monoclinic Ga2O3(100)/tetragonal CdSnAs2(100) heterostructure by r2SCAN+rVV10 with HSE06 band edges -> ΔE_v (Ga2O3 relative to CdSnAs2) -2.52 eV, ΔE_c (Ga2O3 relative to CdSnAs2) 1.36 eV